- Rb (I4/mmm, #139), (001) face, 5.3 Å thick layer: DFT (r2SCAN) surface energy 0.10 J/m²